transition-state theory on rev-vdW-DF2//r²SCAN+rVV10 predicts that the reaction Ru(C6H6)(chd) → Ru(C6H6)* + chd (Ru(C6H6)(chd) = (benzene)(1,3-cyclohexadiene)ruthenium) at a full inhibitor layer of bis(dimethylamino)dimethylsilane (bound by SiMe2(NMe2)2 + H* → SiC4H12N* + C2H7N; 2.1 per nm²), less one molecule per cell, on amorphous SiO2 with 4.1 OH per nm² (1.45 nm² cell, gas at 10 Pa) (remark: not checked against measurements; from a constrained structure, not a true saddle; one patch of a glass that a learned potential made; other bonds change too; the constraint may raise the top; the reference layer relaxed to a lower form; the slab has a lower form; the true top may be higher; with estimated vibrations) has a log10 of the site-normalised net rate (s⁻¹) at 150 °C, parallel reactions not considered of -36.8, a log10 of the site-normalised net rate (s⁻¹) at 250 °C, parallel reactions not considered of -30.0 and a log10 of the site-normalised net rate (s⁻¹) at 350 °C, parallel reactions not considered of -25.4.